conversion of one MoO2F2(g) with 3 CH3CH(CH3)OH(g) to Mo(s), releasing 3 CH3C(CH3)O(g), 2 H2O(g) and 2 HF(g); rev-vdW-DF2 (remark: this method missed its lab check, putting depositions too far uphill); electronic reaction energy: 2.63 eV; reaction free energy with each gas at 1 bar (200 °C): 0.14 eV; reaction free energy with each gas at 1 bar (300 °C): -0.33 eV; reaction free energy with each gas at 1 bar (400 °C): -0.80 eV
reaction Ru(PhEt)(chd)(g) + 1/9 (CH3)3CNH2(g) → Ru(s) + 43/9 CH3CCH(g) + 1/9 HCN(g), PhEt: ethylbenzene, chd: 1,3-cyclohexadiene; rev-vdW-DF2 (remark: this method missed its lab check, putting depositions too far uphill); electronic reaction energy: 8.32 eV; reaction free energy with each gas at 1 bar (200 °C): 4.29 eV; reaction free energy with each gas at 1 bar (300 °C): 3.55 eV; reaction free energy with each gas at 1 bar (400 °C): 2.81 eV